Q: What does r2SCAN with semicore states give for an O atom (bonded to 3 Ga at 1.80 to 2.00 Å) in amorphous indium gallium oxide with an atomic In:Ga ratio of 1:2 (quenched sample no. 4, free of defects) (remark: such values missed their lab check; a learned potential made the glass)?
A: The ¹⁷O C_Q is 5.74 MHz.

Q: What does r2SCAN meta-GGA give for an O atom (neighbours Ga at 1.88 Å (which has 4 O), Ga at 1.93 Å (4 O), In at 2.31 Å (6 O); 2.22 Å from the defect) at an O vacancy (charge +2; the missing O was bonded to 1 Ga and 2 Zn; nearest metals Ga at 2.2 Å, Zn at 2.4 Å, Zn at 2.6 Å, Ga at 3.2 Å and Ga at 3.5 Å) in amorphous In-Ga-Zn oxide (In:Ga:Zn = 1:4:1) (remark: such values missed their lab check; a learned potential made the glass; includes a lasting rearrangement of the glass)?
A: The ¹⁷O C_Q is -5.26 MHz and the EFG tensor asymmetry is 0.81.

Q: What does r2SCAN with semicore states give for an O atom (bonded to 4 Zn at 1.95 to 2.06 Å) (the higher in coupling of 2 such) in amorphous gallium zinc oxide with an atomic Ga:Zn ratio of 1:5 (quenched sample no. 6, free of defects) (remark: such values missed their lab check; a learned potential made the glass)?
A: The ¹⁷O C_Q is 2.55 MHz.

Task: estimate the HSE06 on r2SCAN geometries result for an O atom (bonded to 1 In and 2 Ga; 3.55 Å from the defect) at interstitial H (charge -1; as a hydroxyl; nearest metals Zn at 2.4 Å, Zn at 2.5 Å, In at 2.6 Å, Ga at 2.9 Å and Ga at 3.3 Å) in non-crystalline In–Ga–Zn oxide with [In]:[Ga]:[Zn] = 2:3:1 (remark: such values missed their lab check; a learned potential made the glass; metals trap two of the electrons, and in HSE06 such forms are almost never as stable as charge +1; includes a lasting rearrangement of the glass).
Answer: ¹⁷O C_Q 4.64 MHz

Task: estimate the r2SCAN meta-GGA result for an O atom (bonded to 3 Ga; 3.41 Å from the defect) at an O vacancy (charge +2; the missing O was bonded to 4 Ga; nearest metals Ga at 2.1 Å, Ga at 2.1 Å, Ga at 2.3 Å, Ga at 2.4 Å and Ga at 3.1 Å) in amorphous form of Ga2O3 (remark: such values missed their lab check; a learned potential made the glass).
Answer: ¹⁷O C_Q 5.70 MHz and EFG tensor asymmetry 0.59

Task: estimate the LAK on r2SCAN geometries result for an O atom (bonded to 2 In and 1 Zn; 3.57 Å from the defect) at interstitial H (charge +1; as a hydroxyl; nearest metals In at 2.6 Å, In at 2.7 Å, In at 2.8 Å, In at 2.9 Å and In at 3.1 Å) in amorphous indium zinc oxide with an atomic In:Zn ratio of 5:1 (remark: such values missed their lab check; a learned potential made the glass).
Answer: ¹⁷O C_Q -2.07 MHz

Q: What does r2SCAN meta-GGA give for an O atom (bonded to 2 In and 2 Zn; 3.92 Å from the defect) at interstitial H (charge +1; as a hydroxyl; nearest metals Zn at 2.3 Å, Zn at 2.4 Å, In at 2.5 Å, In at 2.7 Å and Zn at 2.9 Å) in amorphous indium zinc oxide with an atomic In:Zn ratio of 1:5 (remark: such values missed their lab check; a learned potential made the glass)?
A: The ¹⁷O C_Q is -1.76 MHz and the EFG tensor asymmetry is 0.69.

Task: estimate the HSE06 on r2SCAN geometries result for an O atom (bonded to 2 In and 2 Zn; 3.15 Å from the defect) at an O vacancy (charge +2; the missing O was bonded to 3 In and 1 Zn; nearest metals In at 2.2 Å, In at 2.4 Å, Zn at 2.7 Å, In at 2.7 Å and Zn at 2.9 Å) in non-crystalline In–Ga–Zn oxide with [In]:[Ga]:[Zn] = 3:1:1 (remark: such values missed their lab check; a learned potential made the glass).
Answer: ¹⁷O C_Q -2.22 MHz

Q: What does HSE06 on r2SCAN geometries give for an O atom (bonded to 2 In and 2 Zn; 3.27 Å from the defect) at an O vacancy holding two H (charge 0; as two H on metals; the missing O was bonded to 1 Ga and 3 Zn; nearest metals Zn at 1.9 Å, Zn at 2.0 Å, Zn at 2.5 Å, Ga at 3.2 Å and Zn at 3.3 Å) in non-crystalline In–Ga–Zn oxide with [In]:[Ga]:[Zn] = 2:1:3 (remark: such values missed their lab check; a learned potential made the glass)?
A: The ¹⁷O C_Q is 1.11 MHz.

Task: estimate the HSE06 on r2SCAN geometries result for an O atom (bonded to 1 In and 2 Ga; 2.91 Å from the defect) at an O vacancy holding two H (charge +2; as one H on metal and a hydroxyl; the missing O was bonded to 2 In and 1 Ga; nearest metals Ga at 1.8 Å, In at 2.3 Å, In at 2.9 Å, In at 3.7 Å and Ga at 3.7 Å) in amorphous indium gallium oxide with an atomic In:Ga ratio of 1:1 (remark: such values missed their lab check; a learned potential made the glass).
Answer: ¹⁷O C_Q 6.40 MHz

Q: What does LAK on r2SCAN geometries give for an O atom (bonded to 4 Zn; 2.89 Å from the defect) at an O vacancy holding one H (charge +1; as H on metal; the missing O was bonded to 1 In, 1 Ga and 2 Zn; nearest metals Zn at 1.9 Å, Zn at 2.0 Å, Ga at 2.4 Å, In at 2.4 Å and Zn at 2.9 Å) in non-crystalline In–Ga–Zn oxide with [In]:[Ga]:[Zn] = 1:3:6 (remark: such values missed their lab check; a learned potential made the glass)?
A: The ¹⁷O C_Q is 1.81 MHz.

Task: estimate the r2SCAN meta-GGA result for an O atom (bonded to 4 In; 2.84 Å from the defect) at interstitial H (charge -1; as a hydroxyl; nearest metals Ga at 2.4 Å, In at 2.6 Å, In at 2.7 Å, In at 2.8 Å and In at 2.9 Å) in amorphous indium gallium oxide with an atomic In:Ga ratio of 3:1 (remark: such values missed their lab check; a learned potential made the glass; metals trap two of the electrons, and in HSE06 such forms are almost never as stable as charge +1; includes a lasting rearrangement of the glass).
Answer: ¹⁷O C_Q 3.42 MHz and EFG tensor asymmetry 0.59

Task: estimate the HSE06 on r2SCAN geometries result for an O atom (bonded to 3 Ga; 3.26 Å from the defect) at interstitial H (charge +1; as a hydroxyl; nearest metals Ga at 2.4 Å, Zn at 2.5 Å, Ga at 3.0 Å, Ga at 3.1 Å and Ga at 3.2 Å) in amorphous gallium zinc oxide with an atomic Ga:Zn ratio of 5:1 (remark: such values missed their lab check; a learned potential made the glass).
Answer: ¹⁷O C_Q 5.42 MHz

Q: What does LAK on r2SCAN geometries give for an O atom (bonded to 2 Ga at 1.78 to 1.81 Å) in amorphous gallium zinc oxide with an atomic Ga:Zn ratio of 2:1 (quenched sample no. 4, free of defects) (remark: such values missed their lab check; a learned potential made the glass)?
A: The ¹⁷O C_Q is -4.31 MHz.

Task: estimate the HSE06 on r2SCAN geometries result for an O atom (bonded to 2 In and 1 Ga; 1.83 Å from the defect) at interstitial H (charge -1; as a hydroxyl; nearest metals In at 2.4 Å, Zn at 2.4 Å, In at 2.5 Å, Ga at 2.6 Å and In at 3.1 Å) in non-crystalline In–Ga–Zn oxide with [In]:[Ga]:[Zn] = 3:2:1 (remark: such values missed their lab check; a learned potential made the glass; metals trap two of the electrons, and in HSE06 such forms are almost never as stable as charge +1).
Answer: ¹⁷O C_Q 5.22 MHz

Task: estimate the LAK on r2SCAN geometries result for an O atom (bonded to 1 In and 3 Zn; 2.51 Å from the defect) at interstitial H (charge -1; as H on metal; nearest metals Zn at 1.6 Å, Zn at 1.7 Å, In at 2.8 Å, Zn at 2.8 Å and Zn at 3.3 Å) in amorphous In-Zn oxide (In:Zn = 1:2) (remark: such values missed their lab check; a learned potential made the glass; usually not the lowest form at this charge).
Answer: ¹⁷O C_Q -1.41 MHz

Task: estimate the LAK on r2SCAN geometries result for an O atom (bonded to 2 In and 2 Zn at 1.94 to 2.17 Å) in amorphous indium zinc oxide with an atomic In:Zn ratio of 1:1 (quenched sample no. 6, free of defects) (remark: such values missed their lab check; a learned potential made the glass).
Answer: ¹⁷O C_Q 2.91 MHz

Q: What does HSE06 on r2SCAN geometries give for an O atom (neighbours Zn at 1.89 Å (which has 4 O), Zn at 1.94 Å (3 O), In at 2.08 Å (5 O); 2.73 Å from the defect) at an O vacancy with one H 3.0 Å away (charge -1; as H on metal; the missing O was bonded to 1 In and 3 Zn; the metals nearest to the vacant site are Zn at 1.4 Å, Zn at 1.5 Å, In at 2.1 Å, Zn at 2.5 Å and Zn at 3.2 Å) in amorphous indium zinc oxide with an atomic In:Zn ratio of 1:3 (remark: such values missed their lab check; a learned potential made the glass; it may ionize in a larger cell; metals trap two of the electrons, and in HSE06 such forms are almost never as stable as charge +1)?
A: The ¹⁷O C_Q is 4.71 MHz and the EFG tensor asymmetry is 0.53.

Task: estimate the HSE06 on r2SCAN geometries result for an O atom (bonded to 2 In and 2 Zn; 3.23 Å from the defect) at an O vacancy (charge 0; the missing O was bonded to 2 In and 2 Zn; nearest metals In at 1.5 Å, Zn at 1.8 Å, Zn at 2.2 Å, Ga at 3.0 Å and In at 3.1 Å) in non-crystalline In–Ga–Zn oxide with [In]:[Ga]:[Zn] = 1:1:4 (remark: such values missed their lab check; a learned potential made the glass).
Answer: ¹⁷O C_Q -2.20 MHz

Q: What does HSE06 on r2SCAN geometries give for an O atom (bonded to 3 Zn; 3.68 Å from the defect) at interstitial H (charge +1; as a hydroxyl; nearest metals Zn at 2.3 Å, Zn at 2.4 Å, Ga at 2.5 Å, Zn at 2.8 Å and Zn at 3.0 Å) in amorphous gallium zinc oxide with an atomic Ga:Zn ratio of 1:2 (remark: such values missed their lab check; a learned potential made the glass)?
A: The ¹⁷O C_Q is 5.18 MHz.

Q: What does LAK on r2SCAN geometries give for an O atom (bonded to 3 In; 3.19 Å from the defect) at an O vacancy holding two H (charge +2; as one H on metal and a hydroxyl; the missing O was bonded to 4 In; nearest metals In at 2.1 Å, In at 2.1 Å, In at 2.4 Å, In at 2.6 Å and In at 3.5 Å) in amorphous form of In2O3 (remark: such values missed their lab check; a learned potential made the glass)?
A: The ¹⁷O C_Q is 5.51 MHz.

Task: estimate the HSE06 on r2SCAN geometries result for an O atom (bonded to 3 In and 1 Ga; 3.32 Å from the defect) at an O vacancy (charge +2; the missing O was bonded to 1 In, 1 Ga and 1 Zn; nearest metals Zn at 1.9 Å, In at 2.2 Å, Zn at 2.5 Å, Ga at 3.1 Å and Zn at 3.4 Å) in amorphous InGaZnO4 (cooled at 270 K/ps) (remark: such values missed their lab check; a learned potential made the glass; includes a lasting rearrangement of the glass).
Answer: ¹⁷O C_Q 2.30 MHz

Task: estimate the LAK on r2SCAN geometries result for an O atom (bonded to 2 In and 2 Zn; 3.16 Å from the defect) at interstitial H (charge -1; as H on metal; nearest metals Zn at 1.6 Å, In at 1.9 Å, Ga at 2.5 Å, Ga at 3.0 Å and Ga at 3.4 Å) in non-crystalline In–Ga–Zn oxide with [In]:[Ga]:[Zn] = 1:1:2 (remark: such values missed their lab check; a learned potential made the glass; usually not the lowest form at this charge; includes a lasting rearrangement of the glass).
Answer: ¹⁷O C_Q -2.66 MHz

Q: What does r2SCAN with semicore states give for an O atom (bonded to 2 Ga and 1 Zn at 1.85 to 2.07 Å) in non-crystalline In–Ga–Zn oxide with [In]:[Ga]:[Zn] = 1:2:1 (quenched sample no. 6, free of defects) (remark: such values missed their lab check; a learned potential made the glass)?
A: The ¹⁷O C_Q is 4.57 MHz.

Q: What does r2SCAN meta-GGA give for an O atom (bonded to 1 In and 3 Ga; 2.67 Å from the defect) at an O vacancy with one H 3.2 Å away (charge -1; as H on metal; the missing O was bonded to 3 Ga; the metals nearest to the vacant site are Ga at 1.6 Å, In at 1.8 Å, Ga at 2.1 Å, Ga at 3.1 Å and Ga at 3.4 Å) in amorphous indium gallium oxide with an atomic In:Ga ratio of 1:5 (remark: such values missed their lab check; a learned potential made the glass; metals trap two of the electrons, and in HSE06 such forms are almost never as stable as charge +1)?
A: The ¹⁷O C_Q is 2.22 MHz and the EFG tensor asymmetry is 0.64.

Task: estimate the LAK on r2SCAN geometries result for an O atom (bonded to 3 In and 1 Ga; 3.85 Å from the defect) at an O vacancy holding two H (charge +2; as one H on metal and a hydroxyl; the missing O was bonded to 4 In; nearest metals In at 2.1 Å, In at 2.2 Å, In at 2.5 Å, In at 2.6 Å and Ga at 3.6 Å) in amorphous indium gallium oxide with an atomic In:Ga ratio of 2:1 (remark: such values missed their lab check; a learned potential made the glass).
Answer: ¹⁷O C_Q -2.92 MHz

Q: What does LAK on r2SCAN geometries give for an O atom (bonded to 2 In and 2 Zn; 3.78 Å from the defect) at an O vacancy with one H 2.1 Å away (charge -1; as H on metal; the missing O was bonded to 3 In; the metals nearest to the vacant site are In at 1.8 Å, In at 2.1 Å, In at 2.5 Å, In at 3.7 Å and In at 3.7 Å) in non-crystalline In–Ga–Zn oxide with [In]:[Ga]:[Zn] = 3:1:2 (remark: such values missed their lab check; a learned potential made the glass; the structure isn't a minimum in HSE06; it may ionize in a larger cell; metals trap two of the electrons, and in HSE06 such forms are almost never as stable as charge +1)?
A: The ¹⁷O C_Q is 2.06 MHz.

Task: estimate the LAK on r2SCAN geometries result for an O atom (bonded to 2 In and 1 Zn; 3.18 Å from the defect) at interstitial H (charge -1; as H on metal; nearest metals Zn at 1.6 Å, Zn at 1.7 Å, In at 3.1 Å, In at 3.4 Å and Zn at 3.4 Å) in non-crystalline In–Ga–Zn oxide with [In]:[Ga]:[Zn] = 5:1:6 (remark: such values missed their lab check; a learned potential made the glass; usually not the lowest form at this charge; includes a lasting rearrangement of the glass).
Answer: ¹⁷O C_Q 4.00 MHz

Task: estimate the r2SCAN meta-GGA result for an O atom (bonded to 2 In and 2 Zn; 3.68 Å from the defect) at an O vacancy with one H 3.6 Å away (charge -1; as H on metal; the missing O was bonded to 2 In, 1 Ga and 1 Zn; the metals nearest to the vacant site are Zn at 1.8 Å, In at 1.8 Å, Zn at 2.5 Å, In at 2.7 Å and In at 3.5 Å) in non-crystalline In–Ga–Zn oxide with [In]:[Ga]:[Zn] = 4:1:1 (remark: such values missed their lab check; a learned potential made the glass; it may ionize in a larger cell; metals trap two of the electrons, and in HSE06 such forms are almost never as stable as charge +1).
Answer: ¹⁷O C_Q 1.92 MHz and EFG tensor asymmetry 0.40

Q: What does r2SCAN meta-GGA give for an O atom (bonded to 2 Ga and 1 Zn; 3.49 Å from the defect) at interstitial H (charge -1; as a hydroxyl; nearest metals Zn at 2.2 Å, Zn at 2.3 Å, Ga at 2.4 Å, Ga at 2.5 Å and Zn at 2.6 Å) in amorphous gallium zinc oxide with an atomic Ga:Zn ratio of 1:1 (remark: such values missed their lab check; a learned potential made the glass; metals trap two of the electrons; includes a lasting rearrangement of the glass; the sign means little, as η is near 1)?
A: The ¹⁷O C_Q is 4.88 MHz and the EFG tensor asymmetry is 0.96.

Task: estimate the r2SCAN meta-GGA result for an O atom (bonded to 3 In; 2.67 Å from the defect) at an O vacancy with one H 2.1 Å away (charge -1; as H on metal; the missing O was bonded to 3 In and 1 Zn; the metals nearest to the vacant site are In at 1.6 Å, In at 1.8 Å, Zn at 2.4 Å, In at 2.8 Å and In at 3.5 Å) in amorphous In-Ga-Zn oxide (In:Ga:Zn = 10:1:1) (remark: such values missed their lab check; a learned potential made the glass; it may ionize in a larger cell; metals trap two of the electrons, and in HSE06 such forms are almost never as stable as charge +1).
Answer: ¹⁷O C_Q 4.81 MHz and EFG tensor asymmetry 0.62

Q: What does HSE06 on r2SCAN geometries give for an O atom (bonded to 2 In and 2 Zn; 3.99 Å from the defect) at an O vacancy with one H 3.3 Å away (charge -1; as H on metal; the missing O was bonded to 3 In and 1 Zn; the metals nearest to the vacant site are In at 1.8 Å, In at 1.9 Å, In at 2.0 Å, In at 3.4 Å and In at 3.5 Å) in amorphous indium zinc oxide with an atomic In:Zn ratio of 2:1 (remark: such values missed their lab check; a learned potential made the glass; metals trap two of the electrons, and in HSE06 such forms are almost never as stable as charge +1)?
A: The ¹⁷O C_Q is 2.26 MHz.